Computed values

gaseous RuH2Cl2⁻, doublet, anion of: dichlorodihydridoruthenium by ωB97X-D3(BJ) => Hirshfeld partial charge on ruthenium 0.12 e, Hirshfeld charge per H atom -0.10 e, Hirshfeld charge per Cl atom -0.46 e, Hirshfeld ρ$_{s}$(Ru) 0.90, spin population (Hirshfeld) of each hydrogen atom -0.01, spin population (Hirshfeld) of each chlorine atom 0.06
gaseous Ru(CO)4(PH3)⁻, doublet, anion of: tetracarbonyl(phosphine)ruthenium by ωB97X-D3(BJ) (remark: the ion is at best metastable) => Hirshfeld partial charge on ruthenium 0.08 e, lowest CO ligand charge (Hirshfeld) -0.37 e, Hirshfeld charge of the most positive CO ligand -0.22 e, q$_{Hirshfeld}$(PH3) -0.02 e, Hirshfeld ρ$_{s}$(Ru) 0.21, lowest spin population on any one carbonyl ligand from Hirshfeld analysis 0.01
gaseous Ru(NH2)3⁺, singlet, cation of: triamidoruthenium by ωB97X-D3(BJ) (remark: a ground state's spin is unsure) => Hirshfeld partial charge on ruthenium 0.71 e, minimum Hirshfeld fragment charge q(NH₂) of one amido ligand 0.08 e, highest Hirshfeld charge on an NH2 ligand 0.13 e
gaseous Ru(acac)2(CO)2⁺, doublet, cation of: bis(acetylacetonato)dicarbonylruthenium by ωB97X-D3(BJ) => Hirshfeld partial charge on ruthenium 0.56 e, Hirshfeld charge on each acetylacetonato ligand 0.06 e, Hirshfeld partial charge on each coordinated CO 0.16 e, Hirshfeld ρ$_{s}$(Ru) 0.60, Hirshfeld spin population on each acetylacetonato ligand 0.20, spin population per CO ligand (Hirshfeld) 0.01
gaseous RuCl, name: ruthenium monochloride by ωB97X-D3(BJ) => Hirshfeld partial charge on ruthenium 0.36 e, Hirshfeld partial charge on chlorine -0.36 e, Hirshfeld ρ$_{s}$(Ru) 2.89, Hirshfeld ρ$_{s}$(Cl) 0.11
gaseous Ru(Me-amd)2(CO), name: carbonylbis(N,N'-dimethylacetamidinato)ruthenium by ωB97X-D3(BJ) => Hirshfeld partial charge on ruthenium 0.47 e, Hirshfeld charge on each N,N'-dimethylacetamidinato ligand -0.16 e, Hirshfeld charge of the carbonyl ligand -0.14 e
gaseous RuCpEt(CO)⁻, doublet, rearranged, anion of: carbonyl(cyclopentadienyl)(ethyl)ruthenium by ωB97X-D3(BJ) => Hirshfeld partial charge on ruthenium 0.21 e, Hirshfeld ρ$_{s}$(Ru) 0.79
gaseous RuH(CO)3, name: tricarbonylhydridoruthenium by ωB97X-D3(BJ) => Hirshfeld partial charge on ruthenium 0.23 e, Hirshfeld partial charge on hydrogen -0.13 e, lowest CO ligand charge (Hirshfeld) -0.07 e, Hirshfeld charge of the most positive CO ligand -0.02 e, Hirshfeld ρ$_{s}$(Ru) 0.98, Hirshfeld ρ$_{s}$(H) 0.00
gaseous Ru(CO)2(PMe3)⁺, doublet, cation of: dicarbonyl(trimethylphosphine)ruthenium by ωB97X-D3(BJ) => Hirshfeld partial charge on ruthenium 0.39 e, lowest CO ligand charge (Hirshfeld) 0.03 e, Hirshfeld charge of the most positive CO ligand 0.10 e, Hirshfeld charge on the trimethylphosphine ligand 0.48 e, Hirshfeld ρ$_{s}$(Ru) 0.98, spin population per CO ligand (Hirshfeld) 0.00
gaseous Ru(chd)(CO)⁺, doublet, cation of: carbonyl(1,3-cyclohexadiene)ruthenium by ωB97X-D3(BJ) => Hirshfeld partial charge on ruthenium 0.51 e, Hirshfeld charge on the 1,3-cyclohexadiene ligand 0.41 e, Hirshfeld charge of the carbonyl ligand 0.08 e, Hirshfeld ρ$_{s}$(Ru) 0.99, Hirshfeld spin population on the 1,3-cyclohexadiene ligand 0.01, integrated spin density on the CO ligand (Hirshfeld partitioning) 0.00
gaseous RuO4⁻, doublet, anion of: ruthenium tetroxide by ωB97X-D3(BJ) => Hirshfeld partial charge on ruthenium 0.82 e, Hirshfeld charge per O atom -0.46 e, Hirshfeld ρ$_{s}$(Ru) 0.53, spin population (Hirshfeld) of each oxygen atom 0.12
gaseous Ru(allyl)I(CO), name: (allyl)(carbonyl)iodoruthenium by ωB97X-D3(BJ) => Hirshfeld partial charge on ruthenium 0.34 e, allyl ligand charge (Hirshfeld) -0.02 e, Hirshfeld partial charge on iodine -0.25 e, Hirshfeld charge of the carbonyl ligand -0.07 e
gaseous RuF2(NH2)⁻, triplet, anion of: amidodifluororuthenium by ωB97X-D3(BJ) => Hirshfeld partial charge on ruthenium 0.15 e, Hirshfeld charge per F atom -0.42 e, amido ligand charge (Hirshfeld) -0.31 e, Hirshfeld ρ$_{s}$(Ru) 1.71, spin population (Hirshfeld) of each fluorine atom 0.10, Hirshfeld-integrated spin density on the amide (NH2) ligand 0.08
gaseous Ru(EtCp)Me, name: (ethylcyclopentadienyl)(methyl)ruthenium by ωB97X-D3(BJ) => Hirshfeld partial charge on ruthenium 0.36 e, Hirshfeld charge on the EtCp ligand -0.10 e, sum of Hirshfeld atomic charges over the CH3 ligand -0.26 e
gaseous RuOF3⁻, singlet, anion of: trifluorooxoruthenium by ωB97X-D3(BJ) (remark: a ground state's spin is unsure) => Hirshfeld partial charge on ruthenium 0.59 e, Hirshfeld partial charge on oxygen -0.40 e, Hirshfeld charge per F atom -0.40 e
gaseous RuBr2(CO)⁻, doublet, anion of: dibromo(carbonyl)ruthenium by ωB97X-D3(BJ) => Hirshfeld partial charge on ruthenium 0.10 e, Hirshfeld charge per Br atom -0.41 e, Hirshfeld charge of the carbonyl ligand -0.27 e, Hirshfeld ρ$_{s}$(Ru) 0.94, spin population (Hirshfeld) of each bromine atom 0.06, integrated spin density on the CO ligand (Hirshfeld partitioning) -0.05
gaseous RuF3(OH), name: trifluoro(hydroxo)ruthenium by ωB97X-D3(BJ) (remark: a ground state's spin is unsure) => Hirshfeld partial charge on ruthenium 0.94 e, lowest Hirshfeld partial charge on any F atom -0.28 e, highest q$_{Hirshfeld}$ among the F atoms -0.25 e, Hirshfeld charge on the hydroxyl group -0.13 e, Hirshfeld ρ$_{s}$(Ru) 3.05, minimum Hirshfeld atomic spin population ρ$_{s}$(F) 0.20
gaseous RuCp(CO)2⁺, singlet, cation of: dicarbonyl(cyclopentadienyl)ruthenium by ωB97X-D3(BJ) => Hirshfeld partial charge on ruthenium 0.44 e, cyclopentadienyl Hirshfeld charge q(Cp) 0.37 e, Hirshfeld partial charge on each coordinated CO 0.09 e
gaseous RuCl4⁻, quartet, anion of: ruthenium tetrachloride by ωB97X-D3(BJ) => Hirshfeld partial charge on ruthenium 0.37 e, Hirshfeld charge per Cl atom -0.34 e, Hirshfeld ρ$_{s}$(Ru) 2.45, spin population (Hirshfeld) of each chlorine atom 0.14
gaseous RuBr2(CO)2⁻, doublet, anion of: dibromodicarbonylruthenium by ωB97X-D3(BJ) => Hirshfeld partial charge on ruthenium 0.23 e, Hirshfeld charge per Br atom -0.45 e, Hirshfeld partial charge on each coordinated CO -0.17 e, Hirshfeld ρ$_{s}$(Ru) 0.99, spin population (Hirshfeld) of each bromine atom 0.00, spin population per CO ligand (Hirshfeld) 0.00
gaseous RuI2(CO), name: carbonyldiiodoruthenium by ωB97X-D3(BJ) => Hirshfeld partial charge on ruthenium 0.39 e, Hirshfeld charge per I atom -0.19 e, Hirshfeld charge of the carbonyl ligand -0.02 e, Hirshfeld ρ$_{s}$(Ru) 1.72, spin population (Hirshfeld) of each iodine atom 0.15, integrated spin density on the CO ligand (Hirshfeld partitioning) -0.03
gaseous Ru(OMe)2⁻, quartet, anion of: dimethoxoruthenium by ωB97X-D3(BJ) => Hirshfeld partial charge on ruthenium 0.00 e, net charge of each methoxo ligand from Hirshfeld analysis -0.50 e, Hirshfeld ρ$_{s}$(Ru) 2.70, spin population per OMe ligand (Hirshfeld) 0.15
gaseous RuH(CO)2, name: dicarbonylhydridoruthenium by ωB97X-D3(BJ) => Hirshfeld partial charge on ruthenium 0.22 e, Hirshfeld partial charge on hydrogen -0.08 e, Hirshfeld partial charge on each coordinated CO -0.07 e, Hirshfeld ρ$_{s}$(Ru) 0.99, Hirshfeld ρ$_{s}$(H) -0.01, spin population per CO ligand (Hirshfeld) 0.01
gaseous RuFCl2⁻, quintet, anion of: dichlorofluororuthenium by ωB97X-D3(BJ) => Hirshfeld partial charge on ruthenium 0.33 e, Hirshfeld partial charge on fluorine -0.43 e, Hirshfeld charge per Cl atom -0.45 e, Hirshfeld ρ$_{s}$(Ru) 3.35, Hirshfeld ρ$_{s}$(F) 0.21, spin population (Hirshfeld) of each chlorine atom 0.22